Calculations on a neutral Mg-site vacancy in Fe2Mg (space group P63/mmc) (36-atom host supercell, Mg-rich regime) with PET-OMat-S (machine-learned potential) yield a formation energy E_f of 2.48 eV.